First-principles data

According to PBE against the same mixture, ordered Mg$_{0.75}$Cd$_{0.25}$S [Pmn2$_1$, orthorhombic] (compare: mixture) has an energy in PBE above the mixture of its competing phases of 5 meV per atom. At the r2SCAN level, the lead mercury fluoride PbHgF$_3$ [Cmce, orthorhombic] shows a density of 9.11 g/cm³, an energy above competing phases of 40 meV/atom and a cohesive energy of 3.22 eV/atom. At the HSE06 level, 4H-barium manganite [P6$_3$/mmc, hexagonal] shows a formation energy of -2.29 eV/atom. At the r2SCAN level, the strontium cobalt oxide Sr$_3$Co$_2$O$_8$ [R-3m, rhombohedral] shows a formation energy of -1.95 eV/atom. At the r2SCAN level, half-Heusler GdPtSb shows an energy given off on taking up N2 of 1.26 eV per molecule and a mass that the first step takes up as N2 of 2.5 %. Experimentally, TbB2 (P6/mmm) has a density of 8.34 g/cm³ (hexagonal, theoretical density). According to PBE, AlB2-type terbium diboride has a density of 8.13 g/cm³, an energy above competing phases of 31 meV/atom and a states at Fermi level of 0.36 per eV per atom. According to r2SCAN, L12 Fe$_3$Ga has a density of 8.16 g/cm³, an energy above competing phases of -30 meV/atom, a cohesive energy of 4.33 eV/atom and a states at Fermi level of 0.39 per eV per atom. At the r2SCAN+U level, CrVO4-type TiPO4 [Cmcm] shows a computed least direct gap of 2.25 eV. At the r2SCAN+U level, Cu2NiO3 [C2/m] shows a formation energy of -0.91 eV/atom. At the r2SCAN+U level, the sodium cobalt fluoride Na$_5$Co$_7$F$_{24}$ [P-1, triclinic] shows an energy above competing phases of 20 meV/atom. At the PBE level, PrOs4B4 [P42/n] shows a bulk modulus of 256 GPa. According to r2SCAN+rVV10, Cs3YBr6 [P42/m] has a magnetic moment of 0.00 μB/atom. At the r2SCAN+U level, the cobalt vanadium oxide CoVO$_3$ [Cc, monoclinic] shows a formation energy of -1.96 eV/atom. According to r2SCAN+D4, BN$_2$S$_2$OF$_7$ [P2$_1$/m, monoclinic] has a density of 2.45 g/cm³ and an energy above competing phases of 256 meV/atom. According to r2SCAN, the nickel manganese fluoride NiMnF$_6$ [R-3, rhombohedral] has a shear modulus of 41 GPa and a Young's modulus of 92 GPa. According to r2SCAN, LuMgPd intermetallic [P-62m, hexagonal] has a density of 8.23 g/cm³, an energy above competing phases of -11 meV/atom, a cohesive energy of 4.05 eV/atom and a states at Fermi level of 0.66 per eV per atom.